Computed values

At the r2SCAN on HSE06 geometries level, C on O's site next to C on O's site in monoclinic ZrO2 (P21/c) (charge -1, spin 1/2, on the O site with 4 Zr at a mean 2.21 Å and the O site with 3 Zr at a mean 2.09 Å, about C1 symmetry, nucleus: Zr with 6 O at 2.11 to 2.21 Å and 1 C at 2.41 Å, 2.95 Å from the atom with the most spin) (remark: not checked against measurements; this charge is never the stable one) shows a ⁹¹Zr quadrupole coupling constant CQ of -20.6 MHz. At the PBEsol ΔSCF on r2SCAN+rVV10 geometries level, a Cl atom (bonded to Ti; one of 2 alike) of intact adsorbed TiCl4 on (0001) surface of AlN with three fluorine atoms for every four outermost aluminum atoms (coverage 1.00 per nm²) (remark: its lab check passed, but had no case like this; the slab has an unscreened polarization field; the slab's own field lowers the top's lines by roughly 0.55 eV against the substrate's; a bond of the surface opens) shows a binding energy Eb of the chlorine 2p3/2 level with respect to the vacuum level of the surface without adsorbates (calibrated to one measured line) of 205.06 eV. At the r2SCAN molecular dynamics level, the recoil ejection of HfF from the surface of amorphous HfO2 (6.7 OH per nm²) after substitution of F for OH at 5.0 per nm² (kick along the outward normal to the group HfF as a whole with ligands that it shared with its neighbours, which has 5 Hf-O and 1 F-Hf bonds to the surface and whose Hf lies 4.36 Å below the highest atom, 1.19 nm² cell at 0 K, one trajectory after a recoil of 26.71 eV, the departing fragment being the kicked atoms with any ligands that hung on them, less any that have broken away) (remark: may be off, as the trajectory didn't conserve energy well; a learned potential made the glass) shows a force pulling the departing fragment back at t = 94.3 fs of -0.40 eV/Å, a force pulling the departing fragment back at t = 112.3 fs of 7.23 eV/Å, a force pulling the departing fragment back at t = 136.3 fs of -2.32 eV/Å, a force pulling the departing fragment back at t = 157.3 fs of 1.74 eV/Å, a force pulling the departing fragment back at t = 181.3 fs of 6.23 eV/Å and a force pulling the departing fragment back at t = 211.3 fs of -3.05 eV/Å. At the rev-vdW-DF2 level, Al(CH3)3 adsorbed on Rh(211) precovered with 5.6 Cl per nm² (1.07 nm² cell) (remark: this method missed its lab check on clean surfaces; a bond is so stretched that an adsorbate may be little more than its pieces; an adsorbed state may be short-lived; it may split as it lands) shows an E_ads (negative if bound) of -1.79 eV and a change in adsorbate binding energy from the clean surface (positive = weakened, negative = strengthened) of 0.55 eV. At the r2SCAN level, an O atom (bonded to 3 In and 1 Zn; 3.81 Å from the defect) at an O vacancy holding one H (charge -1; as H on metal; the missing O was bonded to 1 In, 1 Ga and 1 Zn; nearest metals Zn at 1.7 Å, In at 1.9 Å, Ga at 2.3 Å, Ga at 2.6 Å and Ga at 3.1 Å) in InGaZnO4 (amorphous) (remark: such values missed their lab check; a learned potential made the glass; it may ionize in a larger cell; metals trap two of the electrons, and in HSE06 such forms are almost never as stable as charge +1) shows a C_Q(¹⁷O) of -2.94 MHz and an electric field gradient asymmetry parameter of 0.81. At the r2SCAN level, H interstitial in amorphous In-Hf-Zn-O (In:Hf:Zn = 3:1:2) (mean over O sites bonded to 1 In + 2 Hf) (remark: a learned potential made the glass; not checked against measurements) shows an energy relative to the mean O site, charge state +1 of 0.10 eV. According to HSE06, a Pd atom occupying a Si lattice site in β-silicon nitride (charge 0, spin 1, about C1 symmetry, nucleus: N with 2 Si at 1.71 to 1.72 Å and 1 Pd at 1.88 Å, 1.88 Å from the atom with the most spin) (remark: the ground state is unsure) has a p-orbital spin population in the atom's PAW sphere of 0.211 electrons. According to ωB97X-D3(BJ), Ta(N(CH3)2)5 + H → Ta(CH3NCH2)(N(CH3)2)4 + H2 in the gas phase has an entropy change from separated reactants to the transition state on the doublet potential energy surface at 298 K and 1 bar of -89.6 J/(mol K) and a ZPE contribution to ΔH‡ relative to the separated reactants on the doublet surface of -5.8 kJ mol⁻¹. According to rev-vdW-DF2, the band of the Si-Ge stretch of GeH3 bonded to Si (mixed with the motion of the slab's own bonds; 2 modes per cell) at the reacting site after the step Ge2H6(g) → GeH3* + GeH3* (at an adatom and the nearest rest atom (bare Si and bare Si)) on clean Si(111) 2×2 adatom reconstruction (1.5 nm² cell) (remark: the product may have lower forms) has an average length of the stretching bonds of 2.398 Å. According to r2SCAN+rVV10//rev-vdW-DF2, the reaction Ni(iPr-dad)2* → Ni(CH3CH(CH3)NCHCHNC(CH3)CH3)(iPr-dad)* + H* on Ni/Si-terminated NiSi(111) precovered with 2.6 H per nm² (1.54 nm² cell, iPr-dad: 1,4-diisopropyl-1,4-diazabutadiene) (remark: the same calculation in rev-vdW-DF2 missed its lab check on clean surfaces' barriers; it binds differently on the clean surface) has a ΔETS relative to the clean surface (gas-phase reference for both) of 0.53 eV. According to HSE06 on r2SCAN geometries, a Zn atom (bonded to 4 O; 3.51 Å from the defect) at an O vacancy with two H 4.1 and 4.2 Å away (charge 0; as two H on metals; the missing O was bonded to 4 In; the metals nearest to the vacant site are In at 2.3 Å, In at 2.6 Å, In at 2.6 Å, In at 2.8 Å and Zn at 3.0 Å) in amorphous indium zinc oxide with an atomic In:Zn ratio of 1:2 (remark: such values missed their lab check; a learned potential made the glass) has an electric quadrupole interaction constant C_Q(⁶⁷Zn) of 33.0 MHz. At the rev-vdW-DF2 on r2SCAN+rVV10 geometries level, the reaction Si-O + H2S → Si-SH + H-O of one molecule with one Si-O bond in amorphous phase of HfSiO4 (mean over 2 typical bonds) (remark: barely checked against measurements; a learned potential made the glass; probably about 0.2 eV too low, to judge by coupled cluster on molecules; the search is unsure in glasses with a metal; the molecule may have easier ways to react; at some sites a higher saddle may lie on the way) shows an E(TS) − E(free molecule) − E(empty glass) of 2.24 eV and an energy barrier relative to the most stable pre-reaction complex at the bond of 2.11 eV.